First-principles data

According to RPBE, orthorhombic TaCo₂Ni [Pmm2] has a density of states within about 0.2 eV of the Fermi level of 0.827 states/eV per atom, a mean Fermi velocity of 2.759 10⁵ m/s, a spin polarisation near the Fermi level of -41.39 % and a largest spin moment on one atom of 1.419 μB.
According to EAM (force field), hexagonal titanium [P6/mmm] has a lowest optical phonon at the zone centre (negative if imaginary) of -91.57 cm⁻¹.
At the DFT-PBEsol level, trigonal Al₂InGa₃As₆ [P31m] ((0001) in-plane biaxial strain of +0.8%) (remark: without LO-TO splitting) shows a highest zone-center phonon frequency of 354 cm-1.
According to GW (G0W0 from PBE), TiGeO4 [P-4m2] has a calculated smallest direct gap of 3.339 eV.
At the DFT (LDA) level, Al2PAs [R3m] (+3% uniaxial strain along [0001], other dimensions held) shows a hole mass (harmonic mean over directions) of 0.272 m_e, an energy relative to the unstrained cell of 9.250 meV/atom and a uniaxial stress, positive in tension of 4.590 GPa.
According to MACE-MPA-0 (machine-learned potential), CaGaAlTe4 [I222] has a volume of 32.6 Å³/atom.
At the DFT (r2SCAN) level, hexagonal GeZn₂O₃ [P6₃mc] shows a lowest optical phonon at the zone centre (negative if imaginary) of -26.42 cm⁻¹.
According to rev-vdW-DF2, rhombohedral InPbTe [R-3m] (under 1.5 GPa) has a change in volume of -5.248 %.
According to PBE0@PBE, rhombohedral Zn₂SnSiO₆ [R3] has a calculated band gap of 4.99 eV.
At the WC level, tetragonal LiAgSnSb₂ [P-4m2] shows a lowest optical phonon at the zone centre (negative if imaginary) of 29.74 cm⁻¹.
At the DFT-PBE level, tetragonal IrCu₂ [I4/mmm] (remark: doubtful: it includes the strain energy of another functional's geometry) shows a formation energy of 0.15 eV/atom.
According to WC, hexagonal In₂GaAlO₆ [P-6m2] has a formation energy of -2.09 eV/atom.
At the DFT-PBEsol level, Au2GePSb [Amm2] shows a formation energy of 0.18 eV/atom.
At the PBEsol+D3(BJ) level, cotunnite-type calcium dihydride shows a calculated smallest direct gap of 3.893 eV.
In experiments on unstrained Se (trigonal, P3121), the hole mass is 1.4 m_e (density-of-states). According to DFT (LDA), trigonal elemental selenium [P3₁21] ((0001) in-plane biaxial strain of +2%) (remark: doubtful: it relaxed to a cell whose proportions differ from the given one's by over 8%) has a hole mass (harmonic mean over directions) of 0.201 m_e, an energy relative to the unstrained cell of 2.252 meV/atom and a mean in-plane stress, positive in tension of 0.771 GPa.
At the rVV10 level, monoclinic PdSeS [P2₁/c] (ε_[001] = +0.5%, uniaxial) shows a lattice constant a of 5.723 Å, a lattice constant b of 5.822 Å, a lattice constant c of 7.696 Å, a density of 5.636 g/cm³, a mean distance to the nearest neighbour of 2.323 Å and a shortest distance from S to its first shell of neighbours of 2.139 Å.